RPBE gives fluorine diffusion along the (11-21)[1-100] symmetric tilt grain boundary in hexagonal close-packed ruthenium (remark: the same calculation in r2SCAN missed its lab check) an activation enthalpy of diffusion in the [1-100] direction, including any defect formation enthalpy of 2.15 eV, an activation enthalpy of diffusion in the [11-2-6] direction, including any defect formation enthalpy of 2.15 eV, a change in diffusion activation energy from bulk to boundary (direction of lowest activation energy) of 0.21 eV and an activation energy in the easiest direction minus the bulk value, plus the segregation energy of -0.85 eV.
r2SCAN predicts that Cu diffusion in fcc Rh (bulk) (remark: this method missed its lab check) has a diffusion activation energy Q, including any defect formation of 3.44 eV.